At the harmonic transition-state theory on rev-vdW-DF2 level, the surface reaction Al(CH3)2Cl* + TaCl5* ⟶ Al(CH3)2Cl2* + TaCl4* on the Al-terminated Al3Ta(110) slab (remark: this method missed its lab check on barriers; further bonds break past the saddle) shows a 200 °C forward rate constant per site at unit coverages, log10(k/s⁻¹) of 7.7, a 300 °C forward rate constant per site at unit coverages, log10(k/s⁻¹) of 8.6 and a 400 °C forward rate constant per site at unit coverages, log10(k/s⁻¹) of 9.3.
According to DFT-r2SCAN, InP (F-43m) with Si on 3.12% of the P sites (6.1×10²⁰ cm⁻³) (periodic array of neutral dopants, at the undoped r2SCAN+rVV10 lattice, no spin-orbit coupling) (remark: not checked against measurements) has a cell volume times rms matrix element of the dopant potential between valence states separated by 0.53 Å⁻¹ and lying 0.23 eV from the band edge of 100 eV Å³.
At the DFT-HSE06 level, W on Ga's site near the interface of amorphous HfO2 on amorphous InGa3Zn2O8 (1.5 Å into the amorphous InGa3Zn2O8 from interface 1) (remark: one site in one model; one charge is only metastable; the glass itself may hold the carrier; includes a wider rearrangement of the stack; this method missed its lab check) shows an ε(+3/+2) − E_VBM, a-InGa3Zn2O8 of 3.20 eV.
According to transition-state theory on HSE06-D3(BJ)//r2SCAN+rVV10, the reaction B2H6 → B2H5* + H* (opening one of the surface's Si-Si bonds) on H-terminated Si(110) (one H per top-layer Si atom) (A = 1.25 nm², P = 10 Pa) (remark: r2SCAN+rVV10 missed its lab check on sticking probabilities; with estimated vibrations) has a base-10 logarithm of the per-site net rate in s⁻¹ at 150 °C, assuming no competing reactions of -27.9, a base-10 logarithm of the per-site net rate in s⁻¹ at 250 °C, assuming no competing reactions of -22.2, a base-10 logarithm of the per-site net rate in s⁻¹ at 350 °C, assuming no competing reactions of -18.4 and a base-10 logarithm of the per-site net rate in s⁻¹ at 450 °C, assuming no competing reactions of -15.7.